First-principles data

Crystal & Symmetry & Case & Theory & Remark & Result \\
\hline
zinc telluride (ZnTe) & - & interstitial Ru atom ($\mathrm{Ru_{i}}$) & r²SCAN+rVV10 with HSE06 band edges & a lower state may be missing; spin-orbit coupling matters here, and is left out; less sure for a partly filled d or f shell; a charge may not be stable & (2−/0) transition level above the valence band 2.10 eV; (2−/0) transition level below the conduction band 0.22 eV \\
HfO$_{2}$($\bar{1}$11) (monoclinic, fluorinated surface, 18.3 F/nm²) & - & ligand transfer F* + SiHCl(CH3)2 → Cl* + SiHF(CH3)2, which hands Cl to a top Hf atom (originally bonded to 5 F and 3 O), surface unit cell of 1.31 nm² & r²SCAN+rVV10 & this method missed its lab check on barriers; a lower path may exist; the starting site has a lower form; the surface is metastable, as it has a lower form & forward activation barrier starting from the adsorbed reactant 1.68 eV; transition-state energy vs. reactants at infinite separation 1.02 eV; E$_{a}$,rev (from the adsorbed products) 0.53 eV \\
amorphous InGaZnO4 of low density (5.53 g/cm³) & - & O atom (bonded to 4 In; 2.92 Å from the defect) at an O vacancy holding two H (charge 0; as two H on metals; the missing O was bonded to 2 In and 1 Zn; nearest metals In at 2.0 Å, Zn at 2.1 Å, In at 2.1 Å, Zn at 3.6 Å and Zn at 3.6 Å) & DFT (r2SCAN) & such values missed their lab check; a learned potential made the glass & ¹⁷O C_Q 1.91 MHz; EFG asymmetry parameter η 0.74 \\
O solute at the 52.2° asymmetric (3 $\bar{4}$ 0)/(2 $\bar{1}$1 10) boundary, Σ75, in FCC Cu & - & lowest-energy decoration found, 4.17 solute atoms per nm² & RPBE & not checked against measurements; the solute changed the boundary's structure & average segregation energy per solute atom (reference: most stable site in bulk Cu, negative if bound) -1.13 eV \\
silicon (Si) & - & O-N pair ($\mathrm{O_{i}}$–$\mathrm{N_{Si}}$), most stable configuration of each charge state & hybrid DFT (HSE06) & - & (0/+) donor level above the valence band 0.32 eV; shift per unit pressure of the (+1/0) defect level measured from the valence band edge, E$_{T}$ − E$_{V}$ 53 meV/GPa; pressure derivative of the (+1/0) level depth below the conduction-band minimum -71 meV/GPa \\
ordered Hf$_{0.5}$Zr$_{0.5}$O$_{2}$ & Pc & interstitial Cr atom ($\mathrm{Cr_{i}}$), chemically ordered alloy, most stable configuration on the diffusion path & DFT-PBEsol & a rival form or path lies close; the supercell may bias an open shell's anisotropy; not checked against measurements & lowest eigenvalue of the elastic dipole tensor in charge state +3, with the Fermi level at the VBM (positive for lattice expansion) 13.8 eV; middle eigenvalue of the elastic dipole tensor, charge state +3, E$_{F}$ at the valence band maximum (positive for lattice expansion) 16.7 eV; P$_{1}$ in the +3 charge state for E$_{F}$ = E$_{v}$ (elastic dipole principal values ordered P$_{1}$ ≥ P$_{2}$ ≥ P$_{3}$, positive for dilatation of the crystal) 35.5 eV \\
gaseous GaMe2(AsH3)⁻ & - & singlet, anion of: (arsine)dimethylgallium & ωB97X-D3(BJ) & - & zero point energy (ZPE) 2.500 eV \\
gaseous MoCl4(NEt2)⁻ & - & triplet, anion of: tetrachloro(diethylamido)molybdenum & ωB97X-D3(BJ) & - & shortest center-to-ligand Mo-Cl distance 2.331 Å; largest Mo–Cl separation between centre and ligand 2.408 Å; molybdenum–nitrogen distance 1.877 Å; smallest angle between two Mo–Cl bonds at the same Mo atom 88 degrees; largest Cl–Mo–Cl bond angle 168 degrees; Cl-Mo-N bond angle (min.) 96 degrees \\
molybdenum adatom at the silicon-terminated (112) face of tetragonal MoSi$_{2}$ & - & - & optB88-vdW//rev-vdW-DF2 & the same calculation in rev-vdW-DF2 missed its lab check & ΔE$_{form}$ vs. Mo(s) 0.71 eV \\
ordered In$_{0.75}$Al$_{0.25}$As & P$\bar{4}$3m & interstitial N atom ($\mathrm{N_{i}}$), chemically ordered alloy, growth conditions giving the lowest formation energy, Δμ(N) = -2.13 eV with respect to elemental N & r²SCAN+rVV10 with HSE06 band edges & a lower state may be missing; not converged with the cell's size; not checked against measurements & E$_{f}$(q = +2, E$_{F}$ = E$_{VBM}$) 4.49 eV \\
clean (111) surface of iridium & - & Cl atom (bonded to Hf) of intact adsorbed HfCl4, θ = 0.98 nm⁻² & r²SCAN ΔSCF on r²SCAN+rVV10 geometries & its lab check passed, but had no case like this; a charge-transfer final state, so the main line may lie higher & Fermi-referenced Cl 2p3/2 XPS binding energy calibrated to a single measured peak 198.17 eV \\
SiHI(a) → SiI(a) + H(a) on CoSi(100)-Co/Si & - & - & harmonic transition-state theory on RPBE//rev-vdW-DF2 & a bond is so stretched that an adsorbate may be little more than its pieces & log10 k$_{f}$(200 °C) in s⁻¹ 12.1; log10 k$_{f}$(300 °C) in s⁻¹ 12.2; log10 k$_{f}$(400 °C) in s⁻¹ 12.3 \\
amorphous In-Ga-Zn oxide (In:Ga:Zn = 2:1:2) & - & O atom (of those within 4 Å) whose 1s level changes most at interstitial H (charge -1) & HSE06 on r²SCAN geometries & such values missed their lab check; a learned potential made the glass; some sites aren't minima in HSE06; some sites include a lasting rearrangement of the glass; most sites probably have a lower form & average absolute ¹⁷O quadrupole coupling constant C_Q for 16 sites 3.67 MHz; unsigned ¹⁷O QCC (C_Q), min. over 16 sites 2.00 MHz; largest absolute ¹⁷O NQCC (C_Q) of 16 oxygen sites 5.81 MHz; standard deviation (1σ) of the magnitude of the ¹⁷O quadrupolar coupling constant C_Q over 16 sites 1.08 MHz; size of the quadrupole coupling C_Q of ¹⁷O (mean over the 3 sites where it's bonded to 3 In) 5.26 MHz; size of the quadrupole coupling C_Q of ¹⁷O (mean over the 3 sites where it's bonded to 1 In, 1 Ga and 1 Zn) 4.12 MHz \\
P21/c Hf$_{0.5}$Zr$_{0.5}$O$_{2}$ & - & -2% biaxial strain relative to the polar phase's (011) plane, lowest-energy orientation for this phase, one Hf$_{16}$Zr$_{16}$O$_{64}$ SQS cell & r²SCAN+rVV10 & - & lattice angle β 96.6 degrees; cell volume per cation 35.35 Å^3; average in-plane stress (positive = tensile, negative = compressive) 4.3 GPa \\
OSiO(a) → SiO(a) + O(a) on NiAl(110)-Al/Ni & - & - & rev-vdW-DF2 & not checked against measurements & ΔE$_{r}$ (each adsorbed species calculated separately) 0.70 eV \\
Zn and Ge co-doped wurtzite GaN (4.17% and 4.17% of cation sites, respectively) & - & σ = 0, single SQS configuration, Ga$_{44}$Zn$_{2}$Ge$_{2}$N$_{48}$ & DFT-PBEsol & not checked against measurements & a-axis length 3.183 Å; lattice parameter c 5.188 Å \\
free-standing rutile (P42/mnm) TiO$_{2}$(001) slab with 12 cation layers & - & nothing adsorbed on either face & r²SCAN on r²SCAN+rVV10 geometries & not checked against measurements & E$_{surf}$ (mean of both faces) 1.45 J m-2; magnitude of the vacuum-level offset between the two faces 0.01 eV \\
amorphous InGaZnO_x (In/Ga/Zn molar ratio 4/2/3) & - & O atom (neighbours Zn at 1.87 Å (which has 4 O), In at 2.04 Å (5 O), In at 2.12 Å (5 O)), quenched sample no. 6, free of defects & DFT (r2SCAN) & not checked against measurements; a learned potential made the glass & initial-state chemical shift of the O 1s binding energy from its mean in the defect-free film -0.35 eV \\
adsorbed HfCl on the silicon-terminated (210) surface of HfSi (indexed with b < c < a) & - & - & rev-vdW-DF2 & - & q$_{ads}$ (Bader) 0.25 e; ΔWF on adsorption, 1.07 nm² per adsorbate -0.33 eV; highest-frequency harmonic mode of the adsorbate 285 cm-1 \\
addition channel of the gas-phase VOCl$_{3}$ + CH$_{3}$OH reaction leading to V(CH$_{3}$O)(OH)Cl$_{3}$ & - & - & r²SCAN-D4//ωB97X-D3(BJ) & not checked against measurements & activation enthalpy at 298 K relative to the separated reactants on the singlet surface 84.8 kJ mol⁻¹ \\
dissociative electron attachment to gas-phase In(SH)$_{2}$ producing In(SH)⁻ and SH & - & - & ωB97M-V//ωB97X-D3(BJ) & not checked against measurements & thermochemical threshold at 0 K 0.96 eV \\
gas-phase dissociative ionization e⁻ + SiH3CH2SiH2Me → SiH3CH2SiH2 + CH3⁺ + 2 e⁻ & - & parent molecule: 1,3-disilabutane & B2GP-PLYP-D3(BJ)//ωB97X-D3(BJ) & not checked against measurements & thermochemical threshold at 0 K 13.48 eV \\
aqueous [CoF(H2O)5]⁺ & - & octahedral, quartet & ωB97M-V/SMD//B3LYP-D4 with no outer waters & - & Wiberg index W_Co–F 0.25; Wiberg bond index between cobalt and the aqua ligand 0.14 \\
surface reaction SiFI3* → SiI3* + F* on the Ni-terminated δ-Ni2Si(100) surface (axes b < a < c) & - & - & harmonic transition-state theory on RPBE//rev-vdW-DF2 & only an estimate, as no saddle converged; further bonds break past the saddle & log10 k$_{f}$(200 °C) in s⁻¹ 6.3; log10 k$_{f}$(300 °C) in s⁻¹ 7.5; log10 k$_{f}$(400 °C) in s⁻¹ 8.3; log10(k$_{rev}$/s⁻¹) at 300 °C, per site at unit coverages 1.4; log10 γ at 300 °C, γ = reaction probability per gas-surface collision -6.4 \\